Computed values

zinc indium oxide Zn2In2O5 in R3m, nitrogen replacing oxygen (N_{O}) (site 5 of 5), 1 in 20 by r2SCAN+rVV10 -> net spin magnetic moment per cell 1 Bohr magnetons, largest local spin magnetic moment μ_spin 0.528 Bohr magnetons
wurtzite ZnSe in P63mc, Si substituting for Se, 1 in 18 by r2SCAN+D3(BJ) -> net spin magnetic moment per cell 2 Bohr magnetons, largest local spin magnetic moment μ_spin 0.468 Bohr magnetons
barium ruthenium iron oxide Ba2RuFeO6 in Fm-3m, iridium replacing iron (Ir_{Fe}), 1 in 4 by DFT-HSE06 (remark: not the ground state; doubtful: the cells may be in different spin or electronic states, so their differences needn't come from the stated change) -> net spin magnetic moment per cell 21 Bohr magnetons
zirconium titanium vanadium sulfide Zr2TiVS8 in P-3m1, selenium replacing sulfur (Se_{S}) (site 1 of 4), 1 in 24 by r2SCAN+D3(BJ) -> net spin magnetic moment per cell 3.001 Bohr magnetons, largest local spin magnetic moment μ_spin 1.292 Bohr magnetons
LaSbO4 in C2/c, P substituting for O (4-fold site), 1 in 16 by DFT-PBEsol -> net spin magnetic moment per cell 1 Bohr magnetons, largest local spin magnetic moment μ_spin 0.404 Bohr magnetons
Ge1 Na1 P1 in R3m, neutral phosphorus vacancy defect (v_{P}), 48-atom cell by DFT-r2SCAN (remark: doubtful) -> net spin magnetic moment per cell 0.500 Bohr magnetons, largest local spin magnetic moment μ_spin 0.045 Bohr magnetons
delafossite YCuO2 in R-3m, Si substituting for O, 1 in 14 by BEEF-vdW -> net spin magnetic moment per cell 2 Bohr magnetons, largest local spin magnetic moment μ_spin 0.399 Bohr magnetons
At1 Ba2 F1 O1 in C2/m, sodium replacing barium (Na_{Ba}) (5-fold site), 1 in 12 by DFT-PBEsol -> net spin magnetic moment per cell 0.999 Bohr magnetons, largest local spin magnetic moment μ_spin 0.285 Bohr magnetons
inverse spinel Fe3O4, bromine replacing oxygen (Br_{O}), 1 in 16 by HSE12 -> net spin magnetic moment per cell 55 Bohr magnetons, largest local spin magnetic moment μ_spin 4.220 Bohr magnetons
delafossite AgAlO2 in R-3m, arsenic replacing oxygen (As_{O}), 1 in 14 by vdW-DF2 -> net spin magnetic moment per cell 0.999 Bohr magnetons, largest local spin magnetic moment μ_spin 0.331 Bohr magnetons
yttrium scandium aluminum oxide YSc2AlO6 in R3, tin replacing aluminum (Sn_{Al}), 1 in 4 by DFT-r2SCAN -> net spin magnetic moment per cell 1 Bohr magnetons, largest local spin magnetic moment μ_spin 0.224 Bohr magnetons
strontium plutonium oxide SrPuO4 in R-3m, tantalum replacing plutonium (Ta_{Pu}), 1 in 4 by DFT-HSE06 -> net spin magnetic moment per cell 5 Bohr magnetons, largest local spin magnetic moment μ_spin 2.579 Bohr magnetons
cobalt nickel silicide Co3NiSi8 in C2/m, neutral cobalt-on-silicon antisite defect (Co_{Si}) (site 4 of 4), 36-atom cell by TM (remark: doubtful) -> net spin magnetic moment per cell 1.657 Bohr magnetons, largest local spin magnetic moment μ_spin 1.337 Bohr magnetons
cadmium zinc selenide CdZnSe2 in C2, bismuth replacing selenium (Bi_{Se}) (next to 1 Cd and 3 Zn), 1 in 18 by DFT (LDA) (remark: doubtful: the moment doesn't fit the electron count, so bands are partly filled on this k-mesh) -> net spin magnetic moment per cell 0.625 Bohr magnetons, largest local spin magnetic moment μ_spin 0.303 Bohr magnetons
lanthanum nickel titanium oxide La2NiTiO6 in R-3, neutral oxygen vacancy defect (v_{O}), 30-atom cell by DFT-r2SCAN (remark: not the ground state) -> net spin magnetic moment per cell 6 Bohr magnetons, largest local spin magnetic moment μ_spin 1.658 Bohr magnetons
magnesium carbide Mg2C3 in Pnnm, zinc replacing carbon (Zn_{C}) (2-fold site), 1 in 24 by DFT-r2SCAN -> net spin magnetic moment per cell 2 Bohr magnetons, largest local spin magnetic moment μ_spin 0.261 Bohr magnetons